Within r2SCAN, AgAu2O4 (I41/a) is found to have an average vibrational frequency of the silver atoms of 128 cm^-1, an average vibrational frequency of the gold atoms of 160 cm^-1 and an average vibrational frequency of the oxygen atoms of 457 cm^-1.
Within r2SCAN, Sr2LaCu2GaO7 (Ima2) is found to have an average vibrational frequency of the strontium atoms of 134 cm^-1, an average vibrational frequency of the lanthanum atoms of 141 cm^-1, an average vibrational frequency of the copper atoms of 214 cm^-1, an average vibrational frequency of the gallium atoms of 247 cm^-1 and an average vibrational frequency of the oxygen atoms of 375 cm^-1.
Within r2SCAN, Ta2Pt3S8 (Pbam) is found to have an average vibrational frequency of the platinum atoms of 128 cm^-1, an average vibrational frequency of the tantalum atoms of 150 cm^-1 and an average vibrational frequency of the sulfur atoms of 301 cm^-1.
Within r2SCAN, Ba3ZrF10 (Cmcm) is found to have an average vibrational frequency of the barium atoms of 102 cm^-1, an average vibrational frequency of the zirconium atoms of 250 cm^-1 and an average vibrational frequency of the fluorine atoms of 265 cm^-1.
Pb2NdAl3O8 (Pn-3m) was studied in r2SCAN, where its average vibrational frequency of the lead atoms equals 83 cm^-1, its average vibrational frequency of the neodymium atoms equals 129 cm^-1, its average vibrational frequency of the aluminum atoms equals 495 cm^-1 and its average vibrational frequency of the oxygen atoms equals 428 cm^-1.
FePS (P21/c) was studied in r2SCAN, where its average vibrational frequency of the iron atoms equals 310 cm^-1, its average vibrational frequency of the phosphorus atoms equals 336 cm^-1 and its average vibrational frequency of the sulfur atoms equals 366 cm^-1.
Within r2SCAN, Li2O (Fm-3m) is found to have an average vibrational frequency of the lithium atoms of 473 cm^-1 and an average vibrational frequency of the oxygen atoms of 390 cm^-1.
Mg2SnF6 (P-31m) was studied in r2SCAN, where its average vibrational frequency of the magnesium atoms equals 350 cm^-1, its average vibrational frequency of the tin atoms equals 96 cm^-1 and its average vibrational frequency of the fluorine atoms equals 264 cm^-1.
Within r2SCAN, Rb2ThF6 (P-62m) is found to have an average vibrational frequency of the rubidium atoms of 90 cm^-1, an average vibrational frequency of the thorium atoms of 131 cm^-1 and an average vibrational frequency of the fluorine atoms of 253 cm^-1.
Within r2SCAN, BaNb7O9 (P4/mmm) is found to have an average vibrational frequency of the barium atoms of 97 cm^-1, an average vibrational frequency of the niobium atoms of 211 cm^-1 and an average vibrational frequency of the oxygen atoms of 433 cm^-1.
Within r2SCAN+rVV10, Sr5Sn2As6 (Pbam) is found to have an average vibrational frequency of the strontium atoms of 109 cm^-1, an average vibrational frequency of the tin atoms of 132 cm^-1 and an average vibrational frequency of the arsenic atoms of 138 cm^-1.
ScPt2Si (Cmcm) was studied in r2SCAN, where its average vibrational frequency of the scandium atoms equals 204 cm^-1, its average vibrational frequency of the platinum atoms equals 107 cm^-1 and its average vibrational frequency of the silicon atoms equals 331 cm^-1.
Within r2SCAN+rVV10, Ba3Bi2Te2S4 (R-3m) is found to have an average vibrational frequency of the barium atoms of 91 cm^-1, an average vibrational frequency of the bismuth atoms of 67 cm^-1, an average vibrational frequency of the tellurium atoms of 95 cm^-1 and an average vibrational frequency of the sulfur atoms of 175 cm^-1.
Within r2SCAN, CsAsF6 (R-3) is found to have an average vibrational frequency of the cesium atoms of 58 cm^-1, an average vibrational frequency of the arsenic atoms of 347 cm^-1 and an average vibrational frequency of the fluorine atoms of 340 cm^-1.
BeZnGe2As4 (I-4) was studied in r2SCAN, where its average vibrational frequency of the beryllium atoms equals 460 cm^-1, its average vibrational frequency of the zinc atoms equals 161 cm^-1, its average vibrational frequency of the germanium atoms equals 195 cm^-1 and its average vibrational frequency of the arsenic atoms equals 183 cm^-1.
Ca5SnSe6 (C2/m) was studied in r2SCAN+rVV10, where its average vibrational frequency of the calcium atoms equals 174 cm^-1, its average vibrational frequency of the tin atoms equals 85 cm^-1 and its average vibrational frequency of the selenium atoms equals 125 cm^-1.